{"compound": "outward O diffusion step at the TiSi(210) surface terminated by Si and Ti", "system": "axes b < c < a, the most weakly bound atom of an adsorbed layer of 10.3 O atoms/nm² (10 per cell), with the others left on the surface, from its most stable site 2.15 to 4.3 Å deep to that up to 2.15 Å deep", "method": "r2SCAN+rVV10 + harmonic transition-state theory on rescaled rev-vdW-DF2 geometries and vibrations", "remark": "not checked against measurements", "log10 of the rate constant in s⁻¹ (200 °C)": 6.4, "log10 of the rate constant in s⁻¹ (300 °C)": 7.5, "log10 of the rate constant in s⁻¹ (400 °C)": 8.3}
{"compound": "glassy Al2SiO5", "system": "reaction Si-O + H2 → Si-H + H-O of one molecule with one Si-O bond, reaction at Si in 5-fold O coordination, cleaving a representative 1.62 Å bond to O that is linked to 1 Si and 2 Al at 93° and 132° to the cleaved bond", "method": "transition-state theory on r2SCAN+rVV10", "remark": "not checked against measurements; a learned potential made the glass; other bonds change too; the search is unsure in glasses with a metal; rough, as the saddle's unstable mode wasn't resolved; the attacked bond doesn't fully break; no tunnelling or back reaction", "log10 of the rate constant in s⁻¹ (once the molecule is beside the bond, 400 °C)": -7.4, "log10 of the rate per bond in s⁻¹ (in equilibrium with the gas at 1 bar, 400 °C)": -15.0, "log10 of the rate constant in s⁻¹ (once the molecule is beside the bond, 900 °C)": 0.5, "log10 of the rate per bond in s⁻¹ (in equilibrium with the gas at 1 bar, 900 °C)": -6.0}
{"compound": "outward diffusion of F at the Si-terminated IrSi(011) surface", "system": "axes b < a < c, the most weakly bound atom of an adsorbed layer of 5.1 F atoms/nm² (4 per cell), with the others left on the surface, from its most stable site up to 2.15 Å deep to that on the surface", "method": "r2SCAN+rVV10 + harmonic transition-state theory on rescaled rev-vdW-DF2 geometries and vibrations", "remark": "not checked against measurements; a host atom moved far off its site; a lower route may have been missed", "log10 of the rate constant in s⁻¹ (200 °C)": -7.0, "log10 of the rate constant in s⁻¹ (300 °C)": -3.6, "log10 of the rate constant in s⁻¹ (400 °C)": -1.1}
{"compound": "carbon diffusion from below toward the θ-CuAl2(001) surface with Al termination", "system": "1.4 C atoms/nm², from the lowest-energy site at a depth of 2.15–5 Å to the lowest-energy site within 2.15 Å below the surface", "method": "BEEF-vdW + harmonic transition-state theory on rescaled rev-vdW-DF2 geometries and vibrations", "remark": "not checked against measurements", "log10 of the rate constant in s⁻¹ (200 °C)": 7.5, "log10 of the rate constant in s⁻¹ (300 °C)": 8.5, "log10 of the rate constant in s⁻¹ (400 °C)": 9.1}
{"compound": "inward hopping of O at the Si termination of tetragonal WSi2(112)", "system": "weakest-bound O_ads of 4 per cell (4.8 atoms nm⁻²), starting in the first 2.15 Å below the surface and ending 2.15–4.3 Å below it, both at minimum-energy sites, coadsorbates staying on the surface", "method": "RPBE + harmonic transition-state theory on rescaled rev-vdW-DF2 geometries and vibrations", "remark": "not checked against measurements; a lower route may have been missed", "log10 of the rate constant in s⁻¹ (200 °C)": -13.8, "log10 of the rate constant in s⁻¹ (300 °C)": -9.1, "log10 of the rate constant in s⁻¹ (400 °C)": -5.8}
{"compound": "amorphous InGaZnO4", "system": "reaction Ga-O + H2O → Ga-OH + H-O of one molecule with one Ga-O bond, at one 1.84 Å bond picked as typical, with the attacked Ga bonded to 4 O, and the leaving O to 2 Ga and 1 Zn at angles of 118° and 122° to the bond", "method": "transition-state theory on r2SCAN+rVV10", "remark": "not checked against measurements; a learned potential made the glass; other bonds change too; may be several orders of magnitude too high; the search is unsure in glasses with a metal; includes the molecule's move from another atom, where it may react more easily; the attacked bond doesn't fully break; no tunnelling or back reaction", "log10 of the rate constant in s⁻¹ (once the molecule is beside the bond, 25 °C)": 11.3}
{"compound": "F diffusing outward at the Rh(111) surface", "system": "the most weakly bound atom of an adsorbed layer of 5.3 F atoms/nm² (3 per cell), with the others left on the surface, from its most stable site 2.15 to 4.3 Å deep to that on the surface", "method": "r2SCAN+rVV10 + harmonic transition-state theory on rescaled rev-vdW-DF2 geometries and vibrations", "remark": "not checked against measurements; the slab may have a lower magnetic state; a host atom moved far off its site; metastable, as a structure with a displaced host atom lies lower; a lower route may have been missed", "log10 of the rate constant in s⁻¹ (200 °C)": 0.5, "log10 of the rate constant in s⁻¹ (300 °C)": 2.5, "log10 of the rate constant in s⁻¹ (400 °C)": 4.0}
{"compound": "glassy CaMgSi2O6", "system": "reaction Mg-O + NH3 → Mg-NH2 + H-O of one molecule with one Mg-O bond, at one 2.19 Å bond picked as typical, with the attacked Mg bonded to 6 O, and the leaving O to 1 Si, 2 Mg and 1 Ca at angles of 93°, 113° and 138° to the bond", "method": "transition-state theory on r2SCAN+rVV10", "remark": "not checked against measurements; a learned potential made the glass; other bonds change too; the search is unsure in glasses with a metal; includes the molecule's move from another atom, where it may react more easily; no tunnelling or back reaction", "log10 of the rate constant in s⁻¹ (once the molecule is beside the bond, 400 °C)": -1.4, "log10 of the rate constant in s⁻¹ (once the molecule is beside the bond, 900 °C)": 4.3}
{"compound": "inward migration of fluorine at the Co/Si-terminated (110) surface of CoSi2", "system": "most weakly bound F adatom at a coverage of 9.9 atoms/nm² (8 per cell), the rest remaining adsorbed, from its most stable surface site to its most stable subsurface site within 2.15 Å of the surface", "method": "RPBE + harmonic transition-state theory on rescaled rev-vdW-DF2 geometries and vibrations", "remark": "not checked against measurements; the shallow and deep sites lie at nearly one depth; the layer reconstructs the surface, and other reconstructions may be lower; metastable, as a structure with a displaced host atom lies lower; the saddle leads to a state with another adatom moved", "log10 of the rate constant in s⁻¹ (200 °C)": -24.2, "log10 of the rate constant in s⁻¹ (300 °C)": -17.9, "log10 of the rate constant in s⁻¹ (400 °C)": -13.4}